{"formula": "CaGe₂LuMn", "sg": "Cmcm, No. 63", "xc": "r²SCAN", "total magnetic moment per atom [Bohr magnetons per atom]": 0.00}
{"formula": "La₂LiO₆Ta", "sg": "R3̄, No. 148", "xc": "r²SCAN", "total magnetic moment per atom [Bohr magnetons per atom]": 0.00}
{"formula": "CdK₂Sn", "sg": "Cmcm, No. 63", "xc": "r²SCAN", "total magnetic moment per atom [Bohr magnetons per atom]": 0.00}
{"formula": "BiCePd₆", "sg": "I4mm, No. 107", "xc": "r²SCAN", "total magnetic moment per atom [Bohr magnetons per atom]": 0.00}
{"formula": "Co₃GdNi₂", "sg": "P6/mmm, No. 191", "xc": "r²SCAN", "total magnetic moment per atom [Bohr magnetons per atom]": 0.24}
{"formula": "Cl₂I₂MnTi", "sg": "C2/c, No. 15", "xc": "r²SCAN+U+rVV10", "remark": "the magnetic order is undecided", "total magnetic moment per atom [Bohr magnetons per atom]": 0.00}
{"formula": "double perovskite Ba₂O₆SbSc", "xc": "PBE", "total magnetic moment per atom [Bohr magnetons per atom]": 0.00}
{"formula": "NbMoC2", "sg": "P63/mmc", "xc": "PBE", "total magnetic moment per atom [Bohr magnetons per atom]": 0.00}